Computed values

C interstitial at the Σ3 (112)[11̄0] symmetric tilt grain boundary in CsCl-type NiAl, one impurity atom per 0.80 nm² / r2SCAN meta-GGA (remark: not checked against measurements) / ground-state-site segregation energy from an interstitial site in bulk NiAl (negative if energetically favourable) -1.19 eV